Calculated properties

compound, space group, case, functional, remark, result
sodium metathioborate, "P21/c, No. 14", "(110) face, 8.5 Å film", HSE06, -, ionization potential 5.79 eV
TaW3, Fm-3m, "(110) surface, 9.0 Å film", PBE, -, vacuum work function 4.77 eV
cobalt disilicide, -, "(111) thin film, about 9 Å thick", PBEsol, -, mean density of states in a window of roughly ±0.2 eV centred on EF 0.705 states/eV per atom
Y6GaBCPb, "P4mm, No. 99", -, PET-OMAD-S (machine-learned potential), doubtful: the cell and its end members may not have kept one structure, energy relative to the composition-weighted average of Y6GaB2Pb and Y6GaC2Pb in their P4/mmm forms -0.435 meV atom⁻¹
NiAs-type chromium monotelluride, -, "(10-10) face, 3.5 Å film", r2SCAN, -, magnetic moment 2.00 μ_B/atom
double perovskite Ba2ScNbO6, -, "Hf incorporated on the Nb sublattice, 1 in 4", r2SCAN, -, unit-cell parameter a 8.275 Å; avg. dopant–NN distance (6 neighbors) 2.069 Å; ΔV_atom/V_atom 1.105 %
Ga2AlSb3, "P3m1, No. 156", "(11-20) face, 4.4 Å film", PBE, -, E_surf 0.39 J/m^2
CaCdSi2O6, "C2/c, No. 15", -, LDA, -, volumetric mass density 4.310 g/cm^3; mean nearest-neighbour distance 1.733 Å; unit-cell parameter a 9.957 Å; b-axis lattice constant 9.287 Å; c-axis lattice parameter 5.202 Å; conventional unit-cell parameter β 102.5 deg
ordered CaSe0.5Te0.5, "R3m, No. 160", "(11-20) face, 4.7 Å film", r2SCAN, -, EA 2.59 eV
Nb3Se5S, "Cm, No. 8", -, PBE+D3(BJ), -, volumetric mass density 6.330 g/cm^3; mean nearest-neighbour distance 2.533 Å; unit-cell parameter a 5.891 Å; b-axis lattice constant 10.20 Å; c-axis lattice parameter 6.459 Å; conventional unit-cell parameter β 107.5 deg
Ta2WSi6, "C222, No. 21", "(001) face, 13.0 Å film", PBEsol, -, mean density of states in a window of roughly ±0.2 eV centred on EF 0.599 states/eV per atom
NiAs-type vanadium phosphide, "P63/mmc, No. 194", "(10-10) face, 10.7 Å film", PBEsol, -, mean nearest-neighbour distance 2.338 Å; film thickness (nucleus to nucleus) 9.855 Å; closest atom–atom distance 2.290 Å